At the HSE level, Rh_Ir in Y2IrSi2 (space group C2/m, #12) (1/6 substitution) shows an average DOS within approximately ±0.4 eV of the Fermi level of 0.467 states/eV per atom. According to GGA-PBEsol, ordered Mg7In0.5Ga0.5 (space group P4/mmm, #123) (remark: doubtful) has an average DOS within approximately ±0.4 eV of the Fermi level of 0.385 states/eV per atom. According to r²SCAN, V_F^0 (site 1 of 2) in CsAgF3 (space group Cmmm, #65) (simulation box of 30 atoms) has an average DOS within approximately ±0.4 eV of the Fermi level of 0.275 states/eV per atom. At the GGA-PBEsol level, a neutral Si vacancy in Ca5InSi2 (space group Fmmm) (32-atom cell) shows an average DOS within approximately ±0.4 eV of the Fermi level of 0.581 states/eV per atom. According to r²SCAN, V_Pu^0 in PuPt2 (space group Fd-3m, #227) (simulation box of 24 atoms) has an average DOS within approximately ±0.4 eV of the Fermi level of 1.549 states/eV per atom, a spin polarisation of the electronic states near the Fermi level of 64.58 %, a net spin magnetic moment per cell of 36.66 μ_B and a largest local magnetic moment (spin contribution) of 5.210 μ_B. At the HSE level, AuCuSn2 (space group P-3m1, #164) shows an average DOS within approximately ±0.4 eV of the Fermi level of 0.270 states/eV per atom. According to r²SCAN, SrIr2In2 (space group Fmmm) has an average DOS within approximately ±0.4 eV of the Fermi level of 0.486 states/eV per atom. At the HISS level, ZrPt6Zn5 (space group Cmmm, #65) shows an average DOS within approximately ±0.4 eV of the Fermi level of 0.188 states/eV per atom.